Task: estimate the r²SCAN+rVV10 result for the band of the bend of CH bonded to two C and Hf (mixed with the C-C stretch of CH bonded to two C and Hf; the highest in wavenumber of 6 such; 2 modes per cell) at the reacting site after the step O-H* + HfCp(NMe2)3 → O-Hf(C5H5)(NMe2)2* + HNMe2 on α-cristobalite SiO₂(101) surface with 4.9 single silanol groups per nm² (simulation cell of 1.6 nm²) (remark: the product may have lower forms).
Answer: weight of the assigned motion in the band 55 %